* bare Cu(111), HfCl4 adsorbed on a full inhibitor layer of diethyl sulfide (bound by Et2S → C4H9S* + ½ H2; 2.7 per nm²), 1.48 nm² cell: r2SCAN+rVV10 (remark: not checked against measurements; the inhibitors move aside, over an unknown barrier) non-dissociative adsorption energy (negative if bound) -1.12 eV